First-principles data

Cd7Mg8SrTe4Se12 (space group P1); HSEsol; calculated E_g^SOC 2.18 eV; calculated density 4.53 g/cm³; energy above the convex hull of competing phases 85 meV atom⁻¹